Within PBE0-D3(BJ)//ωB97X-D3(BJ), gaseous (COF)2 (name: oxalyl fluoride) (remark: this method's mean absolute error is over its lab check's limit) is found to have an adiabatic electron affinity of 1.63 eV.

Within B2GP-PLYP-D3(BJ)//ωB97X-D3(BJ), OH⁻ formation from SnCl(OH)2 by gas-phase DEA with loss of neutral SnCl(OH) (remark: not checked against measurements) is found to have a thermochemical threshold energy at 0 K of -0.05 eV.

Within PBE0-D3(BJ)//ωB97X-D3(BJ), the gas-phase protolysis SiH(CH3)3 + N2H4 → Si(CH3)3(NHNH2) + H2 is found to have a reaction enthalpy at 298 K of -44.8 kJ/mol.

Within DFT (r2SCAN), intermetallic NaSn5 (space group No. 113) (r2SCAN-optimized geometry) is found to have a product ρλ of resistivity and mean free path (constant mean free path, along a) of 21.2 ×10⁻¹⁶ Ω m², a product ρλ of resistivity and mean free path (constant mean free path, along c) of 325 ×10⁻¹⁶ Ω m² and a product ρλ of resistivity and mean free path (constant mean free path, from the conductivity's mean over directions) of 30.8 ×10⁻¹⁶ Ω m².